DFT results

crystal & symmetry & case & expt. & method & remark & result \\
\hline
N2 adsorbed on Ir(111) already carrying 3.9 NH adsorbates per square nanometre & - & surface cell area 1.03 nm² & - & RPBE//rev-vdW-DF2 & the same calculation in rev-vdW-DF2 missed its lab check on clean surfaces; the layer rearranges into a lower form than its reference; the search may have missed a lower arrangement of the layer & adsorption energy (negative if bound) -0.08 eV; change in adsorption energy from the clean surface (positive if weaker) 0.09 eV \\
decomposition of adsorbed SiH2N(C(CH3)(NCH3))(CH3) to adsorbed SiHN(C(CH3)(NCH3))(CH3) and adsorbed H over the Ni/Si-terminated (111) surface of NiSi & - & - & - & rev-vdW-DF2 & the barrier may be too low, as DFT didn't follow the whole path & Si-H distance in the transition state (breaking bond) 2.15 Å; magnitude of the transition state's imaginary frequency (rigid slab) 449 cm-1; net Bader charge on the adsorbate in the transition state -0.33 e; zero-point correction to the forward barrier -0.06 eV \\
cubic BN & F-43m, No. 216 & Be dopant on a B site & BN (cubic (zincblende), F-43m): defect level above the valence band 0.23 eV (single crystal, for Be, acceptor, activation energy from electrical properties); BN (zinc blende, F-43m): defect level above the valence band 0.3 eV (for Be, acceptor, activation energy, electrical measurements) & HSE06 & may be too deep; the host's gap may be too narrow; a less sure level; not checked against measurements & transition level above valence band (0/-1) 0.47 eV; transition level below conduction band (0/-1) 5.32 eV \\
α-quartz SiO2(0001) with a geminal silanol density of 9.7 nm⁻² & - & Cl atom (bonded to B; one of 3 alike) of intact adsorbed BCl3, areal coverage of 0.70 per square nanometer & - & r²SCAN ΔSCF on r²SCAN+rVV10 geometries & its lab check passed, but had no case like this & core-level Cl 2p3/2 binding energy (from the vacuum level of the adsorbate-free surface, calibrated to one measured line) 204.87 eV \\
NiF2(110) & - & reaction Ni* + 2 F* + 2 CH4(g) → Ni vacancy + Ni(CH3)2(g) + 2 HF(g) at a top Ni atom (originally bonded to 5 F), 1.20 nm² cell & - & r²SCAN+rVV10 & this method missed its lab check on which materials etch; another spin state is close in energy & overall reaction energy per atom removed 8.14 eV \\
clean Rh(111) & - & C atom (bonded to 3 H and C) of intact adsorbed EtSH, areal coverage of 1.01 per square nanometer & - & r²SCAN on r²SCAN+rVV10 geometries & at best metastable, as a reacted form is lower & Bader charge of C (ground state) 0.06 e \\
SiF/IrSi(011), Si-terminated, axes b < a < c & - & - & - & rev-vdW-DF2 & this method missed its lab check & formation energy (against HF(g), SiH4(g) and H2(g)) -2.17 eV \\
clean Cu(110) surface after uptake of 2.8 O atoms/nm² & - & 0.72 nm² surface cell & - & r²SCAN+rVV10 & a rebuilt layer, which a real surface needn't reach & mean Bader charge before the modification (surface Cu bonded to 1 O of the added atoms) 0.00 e; mean Bader charge after the modification (surface Cu bonded to 1 O of the added atoms) 0.21 e; mean length of the intact back bonds to Cu before the modification (surface Cu bonded to 1 O of the added atoms) 2.474 Å; mean length of the intact back bonds to Cu after the modification (surface Cu bonded to 1 O of the added atoms) 2.518 Å \\
SiH3(NEt2) adsorbed on bare CoSi2(111), ending in a Si-Co-Si trilayer & - & coverage 0.91 per nm², reacted: split into SiC4H12N (on Co and Si) and H (on Co and Si), 1 Si-H bond opened & - & r²SCAN+rVV10 & not checked against measurements; other products may be lower & reactive adsorption energy from the gas (negative if exothermic) -2.80 eV \\
cubic BP & - & Hf dopant on a B site, off-centre Hf configuration with q = +1, phonon–electron scattering omitted & - & PBEsol (partly with r²SCAN force constants) + T-matrix and Boltzmann transport & the same calculation in r2SCAN missed its lab check on dopants that give free carriers; from a small supercell, whose images affect the defect strongly & threshold defect concentration (lowering the lattice thermal conductivity at 300 K by 10%) 7.6e+17 cm⁻³; threshold defect concentration (lowering the lattice thermal conductivity at 300 K by 50%) 1.4e+19 cm⁻³ \\
InGaZnO4 (amorphous, quench rate = 270 K/ps) & - & O atom (of a hydroxyl; neighbours Ga at 1.90 Å (which has 4 O), In at 2.30 Å (6 O); H at 0.971 Å; 0.97 Å from the defect) at interstitial H (charge -1; as a hydroxyl; nearest metals Ga at 2.4 Å, In at 2.6 Å, In at 2.6 Å, Zn at 3.0 Å and Ga at 3.2 Å) & - & LAK ΔSCF on r²SCAN geometries & a learned potential made the glass; it may ionize in a larger cell; metals trap two of the electrons, and in HSE06 such forms are almost never as stable as charge +1; includes a lasting rearrangement of the glass; without the cell's charged background, about 0.2 eV higher per unit of positive charge & core-level O 1s binding-energy shift (relative to its element's mean in the defect-free film) 1.68 eV \\
amorphous HfO2 with 6.7×10¹⁴ OH/cm² & - & reaction [C2H3O2]* + Hf(MeCp)2Me2 → Me* + [C2H3O2]Hf(MeCp)2Me* (Hf(MeCp)2Me2 = dimethylbis(methylcyclopentadienyl)hafnium) at a full inhibitor layer of acetic acid (bound by AcOH + OH* → C2H3O2* + H2O; 6.7 per nm²), less one molecule per cell,, 1.19 nm² surface unit cell, gas-phase pressure of 10 Pa & - & transition-state theory on rev-vdW-DF2//r²SCAN+rVV10 & not checked against measurements; one patch of a glass that a learned potential made; the product can fall back, so it assumes a further step that takes 1 s; with estimated vibrations & log10 of the net rate per site in s⁻¹, ignoring competing reactions (150 °C) -23.7; log10 of the net rate per site in s⁻¹, ignoring competing reactions (250 °C) -22.1; log10 of the net rate per site in s⁻¹, ignoring competing reactions (350 °C) -21.0 \\
a-InGaZnO (In:Ga:Zn = 1:1:2) & - & O atom (bonded to 2 In and 2 Zn at 2.05 to 2.35 Å), undefected host, quenched structure no. 6 & - & r²SCAN & such values missed their lab check; a learned potential made the glass & quadrupole coupling C_Q of ¹⁷O -4.01 MHz; field-gradient asymmetry η 0.24 \\
gas-phase electron-impact dissociative ionization e + TiF4(PH3) → TiF3(PH3)⁺ + F + 2e & - & - & - & PBE0-D3(BJ)//ωB97X-D3(BJ) & not checked against measurements & thermochemical threshold energy at 0 K 12.65 eV \\
gas-phase dissociation InH3(NMe3) → InH3 + NMe3 & - & - & - & CCSD(T)//ωB97X-D3(BJ) & not checked against measurements & bond dissociation energy at 0 K 1.00 eV \\
clean Mo(110) & - & reaction [C5H4N]* + Ru(EtCp)2 → EtCp* + [C5H4N]Ru(EtCp)* (Ru(EtCp)2 = bis(ethylcyclopentadienyl)ruthenium) at a full inhibitor layer of pyridine (bound by pyridine → C5H4N* + ½ H2; 4.6 per nm²), less one molecule per cell,, 1.54 nm² surface unit cell, gas-phase pressure of 10 Pa & - & transition-state theory on optB88-vdW//r²SCAN+rVV10 & not checked against measurements; from a constrained structure, not a true saddle; the final products' energy is unknown; with estimated vibrations & log10 of the net rate per site in s⁻¹, ignoring competing reactions (150 °C) -33.5; log10 of the net rate per site in s⁻¹, ignoring competing reactions (250 °C) -27.4; log10 of the net rate per site in s⁻¹, ignoring competing reactions (350 °C) -23.2 \\
4H-SiC & - & Si–Cl complex (Si_C–Cl_C), 4H polytype, charge +3, C1 symmetry, local vibrational mode: the 2nd highest of 2, in a phonon gap & - & HSE06 at r²SCAN's lattice & its lab check passed, but had no case like this & harmonic wavenumber 689 cm-1 \\
gaseous Ni(MeCp)⁻ & - & triplet, anion of: (methylcyclopentadienyl)nickel & - & B2GP-PLYP-D3(BJ)//ωB97X-D3(BJ) & the singlet is spin-contaminated, so the true gap is probably about twice this; a ground state's spin is unsure & electronic energy of the singlet relative to the triplet 0.12 eV \\
dissociation of NiOCl into NiO and Cl in the gas phase & - & - & - & ωB97M-V//ωB97X-D3(BJ) & not checked against measurements & bond dissociation energy at 0 K 3.59 eV \\
AlAs & - & vanadium dopant on an Al site, charge q = 0, 2S = 2 & - & HSE06 & - & distance from V to As (the 4 nearest As) 2.48 Å; stretching force constant between V and As (the 4 nearest As) 6.8 eV/Å² \\
clean Ru(0001) & - & reaction [C2H5O]* + Ru(chd)(CO)3 → [C2H5O]Ru(chd)(CO)2* + CO (Ru(chd)(CO)3 = tricarbonyl(1,3-cyclohexadiene)ruthenium) at a full inhibitor layer of ethanol (bound by EtOH → C2H5O* + ½ H2; 5.7 per nm²), 1.57 nm² surface unit cell, gas-phase pressure of 10 Pa & - & transition-state theory on r²SCAN+rVV10 & not checked against measurements; from a constrained structure, not a true saddle; the top may be a constrained point on the way into the layer; with estimated vibrations & log10 of the prefactor of the reaction from the adsorbed state in s⁻¹ (250 °C) 10.6; log10 of the rate constant of the reaction from the adsorbed state in s⁻¹ (250 °C) -9.5 \\
amorphous In-Ga mixed oxide with a molar In-to-Ga ratio of 1:1 & - & Ga atom (bonded to 5 O; 3.21 Å from the defect) at an O vacancy holding two H (charge +2; as one H on metal and a hydroxyl; the missing O was bonded to 1 In and 2 Ga; nearest metals In at 2.0 Å, Ga at 2.2 Å, Ga at 2.2 Å, Ga at 3.2 Å and In at 3.3 Å) & - & LAK on r²SCAN geometries & such values missed their lab check; a learned potential made the glass; the structure isn't a minimum in HSE06 & quadrupole coupling C_Q of ⁷¹Ga 16.0 MHz \\
process e⁻ + W(C2H4)(CO)5 → W(C2H4)(CO)4⁻ + CO (DEA, gas phase) & - & - & - & PBE0-D3(BJ)//ωB97X-D3(BJ) & not checked against measurements & thermochemical threshold energy at 0 K -0.08 eV \\
gas-phase dissociative electron attachment e⁻ + Rh(allyl)(CO)2 → Rh(CO)2 + allyl⁻ & - & - & - & ωB97M-V//ωB97X-D3(BJ) & not checked against measurements & thermochemical threshold energy at 0 K 2.77 eV \\
orthorhombic NbPd2 & Immm, No. 71 & (010) surface orientation, in-plane transport direction orthogonal to [100], no grain boundaries, purely diffuse surface scattering & - & r²SCAN + a Boltzmann size-effect model & not checked against measurements; its bulk resistivity comes from a calculation that missed its lab check & square-wire resistivity at 295 K (5 nm wide) 51.7 μΩ cm; square-wire resistivity at 295 K (10 nm wide) 36.1 μΩ cm; square-wire resistivity at 295 K (20 nm wide) 28.1 μΩ cm \\
gaseous WH2F3⁺ & - & singlet, cation of: trifluorodihydridotungsten & - & ωB97X-D3(BJ) & - & W-H distance (center to ligand) 1.668 Å; W-F distance (center to ligand) 1.785 Å; smallest F-W-F angle 103 degrees; largest F-W-F angle 154 degrees; smallest F-W-H angle 84 degrees; largest F-W-H angle 119 degrees \\
Si-doped tetragonal ZrO2 (P42/nmc) with 6.25% of the cation sites substituted & - & epitaxial constraint: polar phase (001), biaxial strain +1%, orientation of lowest energy for this phase, 1 SQS, Zr30Si2O64 & - & PBEsol & not checked against measurements; the tetragonal cell is distorted, and is tetragonal only on average & shortest edge of the pseudocubic cell 5.025 Å; middle edge of the pseudocubic cell 5.089 Å; longest edge of the pseudocubic cell 5.343 Å \\
Ag5 cluster on freestanding monolayer MoS2 with one in 16 top S atoms missing & - & best structure from the search, no reaction with the substrate & - & PBEsol & the same calculation in r2SCAN+rVV10 missed its lab check; each separated part has a vacancy of its own & binding energy per atom against isolated adatoms (positive if bound) -0.49 eV; energy to detach one atom as an isolated adatom -0.62 eV; energy to split into adsorbed clusters of 3 and 2 atoms 0.21 eV \\
amorphous In-Ga-Zn oxide (In:Ga:Zn = 4:2:3) & - & O atom (bonded to 1 In and 2 Ga at 1.85 to 2.05 Å), defect-free, quenched sample 1 & - & HSE06 on r²SCAN geometries & such values missed their lab check; a learned potential made the glass & quadrupole coupling C_Q of ¹⁷O 5.97 MHz \\
a-InGaZnO (In:Ga:Zn = 1:2:1) & - & Ga atom (bonded to 4 O; 3.37 Å from the defect) at an O vacancy (charge +2; the missing O was bonded to 3 Ga; nearest metals Ga at 2.0 Å, Ga at 2.1 Å, Ga at 2.2 Å, Zn at 2.7 Å and Zn at 3.1 Å) & - & LAK on r²SCAN geometries & such values missed their lab check; a learned potential made the glass & quadrupole coupling C_Q of ⁷¹Ga -10.5 MHz \\
an α-In2Se3-type monolayer of In2Se3 & - & at -2% biaxial strain, in a form with sixfold metals and the middle anion moved towards a lower metal, on the polar form's lattice & - & PBEsol & not checked against measurements & energy relative to the polar form -50.19 meV per 5-atom cell \\
gaseous ZrHF3 & - & name: trifluorohydridozirconium & - & binary-encounter-Bethe (BEB) theory on Hartree-Fock orbitals with an ωB97M-V threshold & not checked against measurements; Hartree-Fock's electronic state may differ from DFT's & total electron-impact ionization cross section at 100 eV 6.55 Å²; total electron-impact ionization cross section at 200 eV 5.96 Å²; total electron-impact ionization cross section at 500 eV 3.92 Å²; total electron-impact ionization cross section at 1000 eV 2.49 Å² \\